Calculated properties

We ran GGA-PBEsol on monoclinic (P21/c) ZrO2 with Ge on 6.25% of the cation sites (clamped to the polar phase's (001) plane at -2% biaxial strain, in its own lowest orientation, one quasi-random Zr30Ge2O64 cell) (remark: not checked against measurements) and found that its relative energy (polar Pca2_1 film = 0) is -44.5 meV per formula unit.

We ran r²SCAN on antipolar orthorhombic (Pbca) Hf0.5Zr0.5O2 with Ca on 3.12% of the cation sites and compensating vacancies on 1.56% of the O sites (clamped to the polar phase's (111) plane at -2% biaxial strain, in its own lowest orientation, one quasi-random Zr16Hf15CaO63 cell) (remark: not checked against measurements) and found that its relative energy (polar Pca2_1 film = 0) is -18.6 meV per formula unit.

When Mg-doped antipolar orthorhombic Pbca Hf0.5Zr0.5O2 with 3.12% Mg on the cation sites and 1.56% charge-compensating O vacancies on the O sites (epitaxially strained to the (001) plane of the polar phase at -1% biaxial strain, in its own lowest-energy orientation, single Zr16Hf15MgO63 SQS) is calculated with HSE06 on r2SCAN+rVV10 geometries (remark: not checked against measurements), the relative energy (polar Pca2_1 film = 0) is -13.9 meV per formula unit.

When HfO2 (polar orthorhombic Pca2₁) doped with Ba on 3.12% of the cation sublattice and charge-balanced by vacancies on 1.56% of O sites (epitaxially strained to the (001) plane of the polar phase at -1% biaxial strain, in its own lowest-energy orientation, single Hf31BaO63 SQS) is calculated with DFT-LDA (remark: not checked against measurements), the relative energy (polar Pca2_1 film = 0) is 0.0 meV per formula unit.

We ran r2SCAN+rVV10 on antipolar orthorhombic (Pbca) ZrO2 (clamped to the polar phase's (111) plane at 0% biaxial strain, in its own lowest orientation) (remark: not checked against measurements) and found that its relative energy (polar Pca2_1 film = 0) is -13.2 meV per formula unit.

We ran r2SCAN+rVV10 on antipolar orthorhombic (Pbca) ZrO2 with Sc on 6.25% of the cation sites and compensating vacancies on 1.56% of the O sites (clamped to the polar phase's (001) plane at -3% biaxial strain, in its own lowest orientation, one quasi-random Zr30Sc2O63 cell) (remark: not checked against measurements) and found that its relative energy (polar Pca2_1 film = 0) is -83.2 meV per formula unit.

When P42/nmc-phase ZrO2 whose cation sites are 3.12% Sr and whose O sites are 1.56% vacant, the vacancies compensating the dopant (epitaxially strained to the (111) plane of the polar phase at -1% biaxial strain, in its own lowest-energy orientation, single Zr31SrO63 SQS) is calculated with r2SCAN+rVV10 (remark: this method missed its lab check), the relative energy (polar Pca2_1 film = 0) is 11.1 meV per formula unit.

When P42/nmc-phase Hf0.5Zr0.5O2 whose cation sites are 6.25% Al and whose O sites are 1.56% vacant, the vacancies compensating the dopant (epitaxially strained to the (111) plane of the polar phase at -1% biaxial strain, in its own lowest-energy orientation, single Hf15Zr15Al2O63 SQS) is calculated with r2SCAN+rVV10 (remark: this method missed its lab check; the tetragonal cell is distorted, and is tetragonal only on average), the relative energy (polar Pca2_1 film = 0) is 3.5 meV per formula unit.